Compound	Space group	Case	Theory	Remark	Eb(solute–vacancy), with Eb > 0 for attraction [eV]
VN	P-6m2	Ca migration by the vacancy mechanism, on V's site, paired with a vacancy of V	RPBE on r2SCAN geometries	not checked against measurements; a structure wasn't relaxed in its final electronic state	0.83
Ni₂Al₃	P-3m1	vacancy-assisted Rh migration, on Al's site, paired with a vacancy of Al	RPBE on r2SCAN geometries	not checked against measurements; the host rearranges differently round the pair and the lone vacancy; in the lowest pair an atom of Ni has filled the Al vacancy and left its own site empty	0.35